Simulation summary

| crystal | space group | method | enthalpy of formation [eV/atom] |
|---|---|---|---|
| Hg₅S₂Te₃ | R3m, No. 160 | PET-OMat-S (machine-learned potential) | -0.11 |